Formula  Symmetry  System  Theory  Result
PtPd2Al  Fmmm  +2% uniaxial strain along [100]  r²SCAN-L  DOS within ~0.2 eV of E_F 0.529 states/eV per atom
Ga2TiZn  P4/mmm  on the lattice of MgTiGa2  DFT-PBEsol  DOS within ~0.2 eV of E_F 0.329 states/eV per atom; mean Fermi speed 6.263 10⁵ m/s; Hill shear modulus 52.32 GPa; isotropic Young's modulus in the Voigt–Reuss–Hill (VRH) scheme 127.6 GPa; elastic stiffness constant C11 145.2 GPa; elastic stiffness constant C12 32.07 GPa
Au5Mg  P-62m  -  OFR2  DOS within ~0.2 eV of E_F 0.270 states/eV per atom
Cd2K2SSeTe  Cm  +0.75% biaxial strain in the (001) plane  DFT-r2SCAN  electron effective mass m* 0.23 m0